Computed values

r²SCAN+rVV10 gives monoclinic C2H7NO2S in P21/c an average Bader volume of C of 10.1 Å3, an average Bader volume of H of 5.7 Å3, an average Bader volume of O of 18.2 Å3, an average Bader volume of N of 14.0 Å3 and an average Bader volume of S of 5.6 Å3.

r²SCAN+U gives Rb2Mn(HPO4)(H2PO4)F2 in P21 an average Bader volume of Rb of 25.2 Å3, an average Bader volume of Mn of 7.8 Å3, an average Bader volume of H of 1.2 Å3, an average Bader volume of P of 2.8 Å3, an average Bader volume of O of 16.1 Å3 and an average Bader volume of F of 15.3 Å3.

r²SCAN+rVV10 predicts that orthorhombic La2NSb in Pnma has an average Bader volume of La of 23.3 Å3, an average Bader volume of Sb of 45.5 Å3 and an average Bader volume of N of 17.5 Å3.

r2SCAN predicts that rhombohedral Ba2PPt6Si in R-3m has an average Bader volume of Ba of 24.1 Å3, an average Bader volume of Pt of 22.1 Å3, an average Bader volume of Si of 10.7 Å3 and an average Bader volume of P of 13.3 Å3.

r²SCAN+U predicts that PbVF6 in P-1 has an average Bader volume of Pb of 21.9 Å3, an average Bader volume of V of 6.4 Å3 and an average Bader volume of F of 15.3 Å3.

r²SCAN+rVV10 predicts that triclinic C16H34Cu2N8O2PtS4 in P-1 has an average Bader volume of S of 26.4 Å3.

r2SCAN gives orthorhombic BNU in Cmcm an average Bader volume of U of 17.1 Å3, an average Bader volume of B of 7.3 Å3 and an average Bader volume of N of 11.3 Å3.

r2SCAN gives monoclinic As4HfSc2Y in P2/m an average Bader volume of Y of 14.7 Å3, an average Bader volume of Sc of 11.2 Å3, an average Bader volume of Hf of 14.6 Å3 and an average Bader volume of As of 29.4 Å3.

r2SCAN predicts that hexagonal C2InTeZr4 in P-6m2 has an average Bader volume of Zr of 14.2 Å3, an average Bader volume of In of 30.6 Å3, an average Bader volume of C of 15.6 Å3 and an average Bader volume of Te of 27.9 Å3.

r2SCAN predicts that Mg11Ag4Zn9 in Cmmm has an average Bader volume of Mg of 6.4 Å3, an average Bader volume of Ag of 27.7 Å3 and an average Bader volume of Zn of 26.8 Å3.

r2SCAN predicts that triclinic La2Si3 in P-1 has an average Bader volume of La of 23.2 Å3 and an average Bader volume of Si of 24.8 Å3.

r2SCAN gives rhombohedral AlMg2Zn3 in R-3m an average Bader volume of Mg of 6.7 Å3, an average Bader volume of Zn of 22.7 Å3 and an average Bader volume of Al of 18.5 Å3.

r2SCAN predicts that AgInSe2 in R-3m has an average Bader volume of Ag of 19.5 Å3, an average Bader volume of In of 17.0 Å3 and an average Bader volume of Se of 26.9 Å3.

r2SCAN predicts that hexagonal CaOSZn in P63mc has an average Bader volume of Ca of 12.8 Å3, an average Bader volume of Zn of 12.4 Å3, an average Bader volume of O of 17.2 Å3 and an average Bader volume of S of 26.6 Å3.

r2SCAN gives Nb3WRe in Cmcm an average Bader volume of Nb of 14.7 Å3, an average Bader volume of W of 18.9 Å3 and an average Bader volume of Re of 20.8 Å3.

r2SCAN predicts that rhombohedral Ce2Cu5Zn2 in R-3m has an average Bader volume of Ce of 20.7 Å3, an average Bader volume of Cu of 15.1 Å3 and an average Bader volume of Zn of 15.8 Å3.

r2SCAN predicts that monoclinic Au8InSi2 in C2/m has an average Bader volume of Au of 20.6 Å3, an average Bader volume of In of 17.1 Å3 and an average Bader volume of Si of 10.4 Å3.

r2SCAN gives hexagonal Mg2RhSi3 in P63/mmc an average Bader volume of Mg of 5.8 Å3, an average Bader volume of Rh of 24.3 Å3 and an average Bader volume of Si of 20.1 Å3.

r²SCAN+rVV10 predicts that C11H6ClO3P in P-1 has an average Bader volume of C of 9.8 Å3, an average Bader volume of H of 6.1 Å3, an average Bader volume of P of 17.0 Å3, an average Bader volume of O of 15.6 Å3 and an average Bader volume of Cl of 31.7 Å3.

r2SCAN predicts that Ba3InAl2O8 in C2/m has an average Bader volume of Ba of 23.5 Å3, an average Bader volume of In of 11.1 Å3, an average Bader volume of Al of 3.5 Å3 and an average Bader volume of O of 15.6 Å3.

r2SCAN predicts that orthorhombic La3Sn7 in Cmmm has an average Bader volume of La of 23.7 Å3 and an average Bader volume of Sn of 31.1 Å3.

r²SCAN+U+rVV10 predicts that ungemachite (K3Na8Fe(NO3)2(SO4)6·6H2O) has an average Bader volume of O of 16.9 Å3.

r²SCAN+U+rVV10 predicts that TlMnVCl6 in C2 has an average Bader volume of Tl of 32.5 Å3, an average Bader volume of Mn of 11.2 Å3, an average Bader volume of V of 9.4 Å3 and an average Bader volume of Cl of 30.6 Å3.

r2SCAN predicts that tetragonal AsIrO4 in I41md has an average Bader volume of Ir of 12.8 Å3, an average Bader volume of As of 6.9 Å3 and an average Bader volume of O of 10.5 Å3.

r²SCAN+rVV10 gives monoclinic Na2NpPb3Se6 in C2/m an average Bader volume of Na of 9.6 Å3, an average Bader volume of Pb of 25.6 Å3, an average Bader volume of Np of 20.6 Å3 and an average Bader volume of Se of 35.2 Å3.

r2SCAN predicts that tetragonal HfPt7Si2 in I4/mmm has an average Bader volume of Hf of 11.4 Å3, an average Bader volume of Pt of 18.6 Å3 and an average Bader volume of Si of 7.6 Å3.

r2SCAN predicts that monoclinic Bi4Pt3 in C2/m has an average Bader volume of Pt of 23.4 Å3 and an average Bader volume of Bi of 26.2 Å3.

r2SCAN gives monoclinic AgAu4In in C2/m an average Bader volume of Ag of 15.9 Å3, an average Bader volume of Au of 19.2 Å3 and an average Bader volume of In of 15.5 Å3.

r²SCAN+rVV10 gives orthorhombic PoS3Sr in Pna21 an average Bader volume of Sr of 19.2 Å3, an average Bader volume of Po of 21.6 Å3 and an average Bader volume of S of 30.8 Å3.

r²SCAN+rVV10 gives Sr2NiGa in R3m an average Bader volume of Sr of 35.8 Å3, an average Bader volume of Ni of 26.1 Å3 and an average Bader volume of Ga of 27.7 Å3.

r2SCAN predicts that SbO2 in Pna21 has an average Bader volume of Sb of 13.2 Å3 and an average Bader volume of O of 12.9 Å3.

r2SCAN gives triclinic B2O5Sn2 in P1 an average Bader volume of Sn of 23.5 Å3, an average Bader volume of B of 1.3 Å3 and an average Bader volume of O of 13.5 Å3.